crystal, case, method, remark, result
a-In–Ga–Zn–O with cation ratio In:Ga:Zn = 1:1:4, "Zn atom (bonded to 4 O; 3.99 Å from the defect) at an O vacancy (charge 0; the missing O was bonded to 3 Zn; nearest metals Zn at 1.6 Å, Zn at 1.7 Å, Zn at 2.1 Å, Zn at 3.0 Å and Zn at 3.0 Å)", r2SCAN meta-GGA, such values missed their lab check; a learned potential made the glass, ⁶⁷Zn quadrupole coupling C_Q (eQV_zz/h) -19.0 MHz; asymmetry parameter of the nuclear quadrupole interaction 0.53
a-GaZnO (Ga:Zn = 1:2), "Zn atom (bonded to 3 O; to 4 O without the defect; 3.92 Å from the defect) at interstitial H (charge -1; as a hydroxyl; nearest metals Zn at 2.4 Å, Zn at 2.4 Å, Zn at 2.7 Å, Zn at 2.9 Å and Ga at 3.3 Å)", LAK on r²SCAN geometries, "such values missed their lab check; a learned potential made the glass; metals trap two of the electrons, and in HSE06 such forms are almost never as stable as charge +1; includes a lasting rearrangement of the glass", ⁶⁷Zn quadrupole coupling C_Q (eQV_zz/h) 34.5 MHz
a-InZnO (In:Zn = 1:5), "Zn atom (bonded to 4 O; 3.66 Å from the defect) at an O vacancy (charge +2; the missing O was bonded to 2 In and 2 Zn; nearest metals In at 2.4 Å, In at 2.5 Å, Zn at 2.6 Å, Zn at 2.6 Å and Zn at 3.4 Å)", HSE06 on r²SCAN geometries, such values missed their lab check; a learned potential made the glass, ⁶⁷Zn quadrupole coupling C_Q (eQV_zz/h) 14.9 MHz
a-In–Ga–Zn–O with cation ratio In:Ga:Zn = 2:3:1, "Zn atom (bonded to 4 O at 1.95 to 2.04 Å), defect-free, melt-quenched sample 8", r2SCAN meta-GGA, such values missed their lab check; a learned potential made the glass, ⁶⁷Zn quadrupole coupling C_Q (eQV_zz/h) -19.8 MHz; asymmetry parameter of the nuclear quadrupole interaction 0.86
a-GaZnO (Ga:Zn = 1:5), "Zn atom (bonded to 4 O; 3.94 Å from the defect) at an O vacancy holding one H (charge +1; as H on metal; the missing O was bonded to 1 Ga and 2 Zn; nearest metals Ga at 1.7 Å, Zn at 1.9 Å, Zn at 2.1 Å, Ga at 3.2 Å and Zn at 3.2 Å)", LAK on r²SCAN geometries, such values missed their lab check; a learned potential made the glass, ⁶⁷Zn quadrupole coupling C_Q (eQV_zz/h) 27.3 MHz
a-GaZnO (Ga:Zn = 1:1), "Zn atom (bonded to 3 O; to 4 O without the defect; 1.84 Å from the defect) at an O vacancy with one H 3.9 Å away (charge -1; as H on metal; the missing O was bonded to 3 Ga; the metals nearest to the vacant site are Ga at 1.3 Å, Ga at 1.5 Å, Zn at 1.8 Å, Zn at 3.2 Å and Zn at 3.3 Å)", LAK on r²SCAN geometries, such values missed their lab check; a learned potential made the glass; metals trap two of the electrons, ⁶⁷Zn quadrupole coupling C_Q (eQV_zz/h) 23.1 MHz
a-GaZnO (Ga:Zn = 5:1), "Zn atom (bonded to 4 O; 3.49 Å from the defect) at an O vacancy holding one H (charge +1; as H on metal; the missing O was bonded to 2 Ga and 1 Zn; nearest metals Ga at 1.7 Å, Zn at 2.0 Å, Ga at 2.5 Å, Ga at 2.8 Å and Ga at 3.2 Å)", LAK on r²SCAN geometries, such values missed their lab check; a learned potential made the glass, ⁶⁷Zn quadrupole coupling C_Q (eQV_zz/h) 44.3 MHz
a-InZnO (In:Zn = 2:1), "Zn atom (bonded to 4 O; 3.95 Å from the defect) at an O vacancy holding two H (charge +2; as one H on metal and a hydroxyl; the missing O was bonded to 2 In and 2 Zn; nearest metals Zn at 2.2 Å, In at 2.2 Å, Zn at 2.3 Å, In at 2.6 Å and In at 2.9 Å)", r2SCAN meta-GGA, such values missed their lab check; a learned potential made the glass; includes a lasting rearrangement of the glass, ⁶⁷Zn quadrupole coupling C_Q (eQV_zz/h) 18.9 MHz; asymmetry parameter of the nuclear quadrupole interaction 0.79
a-In–Ga–Zn–O with cation ratio In:Ga:Zn = 2:1:3, "Zn atom (bonded to 4 O at 1.91 to 2.07 Å), defect-free, melt-quenched sample 3", r2SCAN meta-GGA, "such values missed their lab check; a learned potential made the glass; the sign means little, as η is near 1", ⁶⁷Zn quadrupole coupling C_Q (eQV_zz/h) 18.6 MHz; asymmetry parameter of the nuclear quadrupole interaction 0.90
a-InGaZnO4 model prepared by cooling at 3 K/ps, "Zn atom (bonded to 5 O at 1.97 to 2.21 Å), defect-free, melt-quenched sample 6", r2SCAN meta-GGA, such values missed their lab check; a learned potential made the glass, ⁶⁷Zn quadrupole coupling C_Q (eQV_zz/h) 12.1 MHz; asymmetry parameter of the nuclear quadrupole interaction 0.72
a-InZnO (In:Zn = 1:1), "Zn atom (bonded to 4 O; 2.35 Å from the defect) at interstitial H (charge +1; as a hydroxyl; nearest metals Zn at 2.3 Å, Zn at 2.3 Å, Zn at 2.6 Å, Zn at 2.9 Å and In at 3.0 Å)", LAK on r²SCAN geometries, such values missed their lab check; a learned potential made the glass, ⁶⁷Zn quadrupole coupling C_Q (eQV_zz/h) 19.0 MHz
a-In–Ga–Zn–O with cation ratio In:Ga:Zn = 3:1:1, "Zn atom (bonded to 4 O; 2.42 Å from the defect) at an O vacancy with one H 2.7 Å away (charge -1; as H on metal; the missing O was bonded to 2 In and 1 Ga; the metals nearest to the vacant site are In at 1.5 Å, Ga at 1.7 Å, In at 2.9 Å, Zn at 3.2 Å and In at 3.3 Å)", HSE06 on r²SCAN geometries, "such values missed their lab check; a learned potential made the glass; metals trap two of the electrons, and in HSE06 such forms are almost never as stable as charge +1; includes a lasting rearrangement of the glass; the sign means little, as η is near 1", ⁶⁷Zn quadrupole coupling C_Q (eQV_zz/h) 18.5 MHz